## Nb [Im-3m]
GFN1-xTB (tight binding) results
shear modulus (Hill average): 35.86 GPa
Young's modulus (Hill average): 95.97 GPa
elastic constant C11: 140.7 GPa
elastic constant C12: 77.88 GPa
elastic constant C44: 39.16 GPa
Poisson's ratio (Hill average): 0.338
experiment: shear modulus = 38 GPa (bcc), Young's modulus = 104.9 GPa (bcc, polycrystal, 298 K), C11 = 246 GPa (bcc), C12 = 134.5 GPa (bcc, single crystal, 300 K, adiabatic), C44 = 28.4 GPa (single crystal, 298 K), Poisson's ratio = 0.38

## ZrCrN2 [P4/mmm]
PET-OMat-S (machine-learned potential) results
shear modulus (Hill average): 125.8 GPa
Young's modulus (Hill average): 312.4 GPa
elastic constant C11: 370.2 GPa
elastic constant C12: 124.1 GPa
elastic constant C13: 101.5 GPa
elastic constant C33: 421.2 GPa